Computed values

| formula | system | functional | remark | E_form per atom (vs. bulk metal) [eV] | binding energy per atom relative to free atoms (positive = bound) [eV] | binding energy relative to separate adsorbed clusters of 4 and 2 atoms (positive if bound) [eV] | binding energy relative to separate adsorbed clusters of 3 and 3 atoms (positive if bound) [eV] |
|---|---|---|---|---|---|---|---|
| a 6-atom Ir cluster on Si(111), with one CH3 on each top Si atom | lowest form found, unreacted with the surface | rev-vdW-DF2 | the same calculation in r2SCAN+rVV10 missed its lab check; a larger cell may hold a lower, longer shape; rests on an intact structure that is metastable against reacting with the surface | 3.25 | 4.46 | 5.24 | 6.12 |